First-principles data

Within r2SCAN+D3(BJ)-ATM, Ge2SiC [Pmm2] (+3% biaxial strain in the (001) plane) (remark: doubtful: the k-mesh, or the interpolation on it, may be too coarse) is found to have an energy relative to the unstrained cell of 17.89 meV/atom and a mean in-plane stress, positive in tension of 5.377 GPa. palladium (Pd) (uniaxial [111] strain of +1.6%, laterally clamped) was studied in r²SCAN, where its resistivity from phonons at 300 K (in the basal plane) equals 9.941 μΩ cm, its resistivity from phonons at 300 K (along c) equals 10.43 μΩ cm, its electron-phonon coupling constant λ equals 0.400 and its electrons' mean free path at 300 K equals 7.430 nm. In the lab, unstrained Pd (Fm-3m) shows a resistivity of 10.7 μΩ cm (99.9% purity). In the lab, unstrained Pd (fcc, Fm-3m) shows a resistivity of 10.5 μΩ cm (295 K). Within PBEsol, TaNb2IrNi2 [I4/mmm] is found to have a longitudinal speed of sound in a polycrystal of 5.089 km/s, a transverse speed of sound in a polycrystal of 2.436 km/s and an elastic Debye temperature of 334.5 K. Within PET-OMat-S (machine-learned potential), Pt5SnSb [P4/mmm] (remark: without LO-TO splitting) is found to have a top optical phonon of 193 cm-1. Zr2WMo [P4mm] was studied in LDA (remark: doubtful), where its mean Fermi velocity equals 4.286 10⁵ m/s. Within r2SCAN+SOC, Ta2Ge [I4/mcm] is found to have an energy of formation of -0.35 eV/atom. Within SevenNet-0 (machine-learned potential), AuAlSeS [P2] is found to have a shear modulus (Hill average) of 24.51 GPa, a Young's modulus (Hill average) of 64.98 GPa, a highest zone-centre vibration of the computed cell of 355.5 cm⁻¹, an energy of mixing from AuAlS2 and AuAlSe2 in the P2/c structure of 7.519 meV/atom, a Poisson's ratio (Hill average) of 0.326 and a longitudinal speed of sound in a polycrystal of 3.782 km/s. Within r²SCAN, GaInPSb [I212121] is found to have a volume of 27.1 Å³/atom. Within HSE06, Ca2Rh3Zn [R-3m] is found to have a bulk modulus of 111 GPa. Within r2SCAN+SOC, K2Tl3InCl6 [C2] (at the lattice parameters of K2Tl3InBr6) is found to have a theoretical smallest direct gap of 3.020 eV. Within r²SCAN, Ba2ScO3F [P4/nmm] (on the lattice of Ba2YO3F) (remark: without LO-TO splitting) is found to have a top optical phonon of 596 cm-1. Cu2CdGeSeTe3 [Cm] (-0.75% (001) biaxial strain) was studied in PBEsol, where its density of states within about 0.2 eV of the Fermi level equals 0.058 states/eV per atom, its energy relative to the unstrained cell equals 0.587 meV/atom and its mean in-plane stress, positive in tension equals -0.476 GPa. Within RS-DDH, CdInAlSe4 [I-4] (on the lattice of MgInAlSe4) is found to have a theoretical smallest direct gap of 2.531 eV. Within rVV10, Zr2TiSe4Te2 [C2/m] (remark: without LO-TO splitting) is found to have a top optical phonon of 247 cm-1. Sr2CaGaN3 [P4/mmm] (shear strain of +3.6% between the [110] and [001] directions) was studied in r²SCAN, where its energy relative to the unstrained cell equals 2.430 meV/atom and its shear stress equals 1.177 GPa. Within LDA, vanadium(IV) telluride (VTe2) [P-6m2] (+2% (0001) biaxial strain) is found to have a largest spin moment on one atom of 1.098 μB. ZnCo2In [P4/mmm] was studied in r²SCAN, where its density of states within about 0.2 eV of the Fermi level equals 0.535 states/eV per atom, its mean Fermi velocity equals 3.967 10⁵ m/s, its shear modulus (Hill average) equals 83.81 GPa, its Young's modulus (Hill average) equals 215.2 GPa, its Poisson's ratio (Hill average) equals 0.284 and its longitudinal speed of sound in a polycrystal equals 5.420 km/s. InScAl2Sb4 [I-4] was studied in PBEsol, where its energy of formation equals -0.14 eV/atom. Within PET-OMat-S (machine-learned potential), PbHg3TeSe3 [Cm] is found to have a bulk modulus of 23 GPa. Sr4NiPtCu2P4 [Imm2] was studied in GAM, where its energy of formation equals -0.53 eV/atom. Within RPA@r2SCAN, LiZrNO [P-6m2] is found to have an energy of formation of -2.17 eV/atom. CuSc4C2S [P-6m2] was studied in PBEsol, where its theoretical band gap equals 0.00 eV. Within DD-PBE0, Be2Zn3Se4Te [R3m] (-3% (11-20) biaxial strain) is found to have a theoretical band gap of 2.47 eV. Within LDA, Ca3GaAsO3 [P63/mmc] is found to have a mean electron mass of 0.16 m_e. Within PBEsol, CaGeN [P4/nmm] ([001] axis strained uniaxially by +1%) is found to have a lowest optical phonon at the zone centre (negative if imaginary) of 121.9 cm⁻¹. CdHgZn2Se4 [P-42m] (+1.5% shear strain between [110] and [001]) was studied in PBEsol, where its energy relative to the unstrained cell equals 0.510 meV/atom and its shear stress equals 0.431 GPa. Within PET-MAD-S 1.6 (machine-learned potential), Si4GeC3 [P-43m] (+1.6% biaxial strain in the (001) plane) (remark: without LO-TO splitting) is found to have a top optical phonon of 693 cm-1. Within WC, MgTiCuZn [F-43m] is found to have a density of states within about 0.2 eV of the Fermi level of 0.538 states/eV per atom and a mean Fermi velocity of 4.093 10⁵ m/s. Within r²SCAN, γ-dimagnesium silicate (+1% (110) biaxial strain) is found to have a lowest optical phonon at the zone centre (negative if imaginary) of 201.0 cm⁻¹, a mean electronic relative permittivity of 2.908 and a long-wavelength refractive index (mean over directions) of 1.705. When unstrained Mg2SiO4 (forsterite) is measured, the refractive index is 1.67 (at 589 nm, single value for birefringent crystal). Within MACE-MPA-0 (machine-learned potential), InAl2P2As [I-4m2] is found to have a volume of 23.4 Å³/atom. CaY2SbN [P4/mmm] was studied in PBEsol, where its resistivity times mean free path, ρλ (in the basal plane) equals 12.99 10⁻¹⁶ Ω m², its resistivity times mean free path, ρλ (along c) equals 12.97 10⁻¹⁶ Ω m², its Poisson's ratio (Hill average) equals 0.248, its longitudinal speed of sound in a polycrystal equals 5.268 km/s, its transverse speed of sound in a polycrystal equals 3.050 km/s and its elastic Debye temperature equals 363.3 K. Within RPA@r2SCAN, MgSnSeO6 [P312] is found to have an energy of formation of -1.56 eV/atom.